DFT results

Crystal, Space group, Functional, Result
Cs3F9MgPb2, #164, r2SCAN meta-GGA, nearest neighbours (Mg–F) 2.02 Å; nearest neighbours (Pb–F) 2.40 Å; nearest neighbours (Cs–F) 3.24 Å
CuNi2Pd2, #65, r2SCAN meta-GGA, nearest neighbours (Ni–Ni) 2.32 Å; nearest neighbours (Ni–Cu) 2.46 Å; nearest neighbours (Ni–Pd) 2.61 Å
As2CoZr, #129, r2SCAN meta-GGA, nearest neighbours (Co–As) 2.34 Å; nearest neighbours (As–As) 2.71 Å; nearest neighbours (Zr–As) 2.87 Å
Sc5HfZn6, Cmmm, r2SCAN meta-GGA, nearest neighbours (Hf–Zn) 2.86 Å; nearest neighbours (Sc–Zn) 2.87 Å
Co3Al, P4/mmm, r2SCAN meta-GGA, nearest neighbours (Co–Al) 2.45 Å; nearest neighbours (Co–Co) 2.45 Å
GeMoO6V, #7, r2SCAN+U, nearest neighbours (V–O) 1.84 Å; nearest neighbours (Ge–O) 1.87 Å; nearest neighbours (Mo–O) 1.99 Å
Fe6Ir3Rh, #11, r2SCAN meta-GGA, nearest neighbours (Fe–Fe) 2.53 Å; nearest neighbours (Fe–Ir) 2.54 Å; nearest neighbours (Fe–Rh) 2.56 Å
Tl2SmP2S7, C2/c, r2SCAN+rVV10, nearest neighbours (P–S) 2.00 Å; nearest neighbours (Sm–S) 2.84 Å; nearest neighbours (Tl–S) 3.15 Å
AuInTe3Zr, #11, r2SCAN+rVV10, nearest neighbours (Au–Te) 2.72 Å; nearest neighbours (Zr–Te) 2.85 Å; nearest neighbours (In–Te) 3.27 Å
Al2Ca3Ir2, #57, r2SCAN meta-GGA, nearest neighbours (Ir–Al) 2.49 Å; nearest neighbours (Ca–Al) 2.94 Å; nearest neighbours (Ca–Ir) 2.95 Å
O7P2Pu, #205, r2SCAN+U, nearest neighbours (P–O) 1.51 Å; nearest neighbours (Pu–O) 2.22 Å
Br8CsPb2Sc, #2, r2SCAN+rVV10, nearest neighbours (Sc–Br) 2.64 Å; nearest neighbours (Pb–Br) 2.86 Å; nearest neighbours (Cs–Br) 3.57 Å
F6Fr2Mn, #225, r2SCAN+U, nearest neighbours (Mn–F) 1.82 Å; nearest neighbours (Fr–F) 3.27 Å
BaGe2Rh3, #74, r2SCAN meta-GGA, nearest neighbours (Rh–Ge) 2.48 Å; nearest neighbours (Ba–Rh) 3.32 Å
BaO9W3, #51, r2SCAN+U, nearest neighbours (W–O) 1.84 Å; nearest neighbours (Ba–O) 2.71 Å
CoLa2RuSi2, #115, r2SCAN meta-GGA, nearest neighbours (Co–Si) 2.37 Å; nearest neighbours (Ru–Si) 2.37 Å; nearest neighbours (La–Co) 3.08 Å